compound, space group, case, functional, remark, result
wurtzite AlN with Sc on 12.5% of the cation sites, -, "stress-free, one quasi-random Al42Sc6N48 cell, uniform polarization reversal through the layered hexagonal structure", HSE06 on r2SCAN+rVV10 geometries, -, computed band gap E_g (at the transition state) 3.89 eV
"tetragonal (P42/nmc) Hf0.5Zr0.5O2 co-doped with Al on 3.12% and Sc on 3.12% of the cation sites, with compensating vacancies on 1.56% of the O sites", -, "stress-free, one quasi-random Hf15Zr15AlScO63 cell", DFT-r2SCAN, "not checked against measurements; the tetragonal cell is distorted, and is tetragonal only on average", minimum pseudocubic lattice parameter 5.072 Å; middle pseudocubic lattice parameter 5.083 Å; longest pseudocubic lattice constant 5.195 Å
"bare NiSi(010), in the setting Pnma, whose b is the shortest axis", -, "C atom (bonded to 3 H and Si; one of 3 alike) of intact adsorbed SiMe3Cl, coverage 0.89 per nm²", r2SCAN on r2SCAN+rVV10 geometries, "the thin slab distorts; the surface is metastable, as it has a lower form; at best metastable, as a reacted form is lower", ground-state QTAIM charge of C -0.73 e; range of initial-state C 1s core-level shifts among like atoms (max − min) 0.17 eV
Zn_Al point defect close to the interface of amorphous Al2O3 on amorphous InGaZn4O7, -, "0.4 Å into the amorphous InGaZn4O7 from interface 1, at a site bonded to 5 O", TASK, one site in one model; shallow levels aren't counted, stable charge state q for any E_F in the a-InGaZn4O7 gap -1 e
near-interface C dangling bond with three Si back-bonds at Al2O3/4H-SiC(0001), -, "1.0 Å into the 4H-SiC from interface 2, the C face, (000-1), of 4H-SiC against Al2O3, total charge 0, reaction: among the atoms of C• + H2, a step that breaks C-H and Al-H and forms C-H, Al-H and Al-H", RPBE + transition-state theory with a kT/h prefactor, "one path at one site in one model; a more direct path may be much lower; an end point may not be fully relaxed; more than one step, with one saddle converged; the same calculation in HSE06 missed its lab check", base-10 logarithm of the reverse rate constant (s⁻¹) including zero-point energy at 125 °C 2.2; base-10 logarithm of the reverse rate constant (s⁻¹) including zero-point energy at 400 °C 6.8
Re(0001) with 1.0×10¹⁴ cm⁻² F adsorbed on the terrace, -, "etch step *ReF2 + *F → ReF3(g) (the Re is an adatom, and takes F from the terrace), 1.05 nm² cell", RPBE//r2SCAN+rVV10, not checked against measurements; the open-shell product is less sure, "effective barrier including desorption, defined as the largest rise from any state to a later state 3.67 eV"
amorphous In-Ga-Zn oxide (In:Ga:Zn = 2:1:2), -, "In atom (bonded to 5 O and 1 H; to 6 O without the defect; 2.01 Å from the defect) at interstitial H (charge -1; as H on metal; nearest metals In at 1.9 Å, In at 2.0 Å, Zn at 3.1 Å, Zn at 3.2 Å and In at 3.3 Å)", HSE06 on r2SCAN geometries, "such values missed their lab check, which had only other elements; a learned potential made the glass; the structure isn't a minimum in HSE06; usually not the lowest form at this charge", ¹¹⁵In nuclear quadrupole coupling constant (C_Q) 151 MHz
gaseous GeMe2(CF3)⁻, -, "singlet, anion of: dimethyl(trifluoromethyl)germanium", ωB97X-D3(BJ), -, Ge Hirshfeld charge -0.12 e; sum of Hirshfeld atomic charges within each CH3 ligand -0.25 e; Hirshfeld charge q(CF₃) -0.37 e
bare C54-TiSi2(001), -, "MoCl5 adsorbed, 1.57 nm² cell, gas at 10 Pa", transition-state theory on optB88-vdW//r2SCAN+rVV10, not checked against measurements; the slab has a lower form, "log10(equilibrium coverage) of the molecularly adsorbed species at 250 °C, as a fraction of sites and with reactions neglected 0.0"
wurtzite AlN with 33.3% Er on the cation sublattice, -, "stress-free, one quasi-random Al32Er16N48 cell", r2SCAN+rVV10, -, mean Bader charge on Al atoms 2.48 e; mean Bader charge on Er atoms 1.89 e; mean Bader charge on N atoms -2.29 e
trigonal SiO2, P3_121, "α-quartz structure, in biaxial tension in (10-10), equal strains in the plane, free along its normal", DFT-r2SCAN, -, dilatation (V − V_0)/V_0 at ε_biaxial = 6.2% 12.0 %; dilatation (V − V_0)/V_0 at ε_biaxial = 6.5% 12.2 %; dilatation (V − V_0)/V_0 at ε_biaxial = 7% 12.7 %; dilatation (V − V_0)/V_0 at ε_biaxial = 8% 13.6 %; dilatation (V − V_0)/V_0 at ε_biaxial = 10% 15.4 %; dilatation (V − V_0)/V_0 at ε_biaxial = 12% 17.1 %
"Si(111), with one F on each top Si atom", -, "etch step (*Si)3SiF + CF3(g) → (*Si)2SiF(CF3) + *Si• (CF3• breaking the Si-Si back bond), 1.15 nm² cell", HSE06-D3(BJ)//r2SCAN+rVV10 with a ωB97M-V cluster correction, r2SCAN+rVV10 missed its lab check on barriers; semilocal DFT tends to lower or remove radicals' barriers, "activation energy E_a, referenced to the adsorbed state 0.87 eV; TS energy relative to separated reactants 0.76 eV; overall activation energy, taken as the largest climb from any state to a later one 0.87 eV"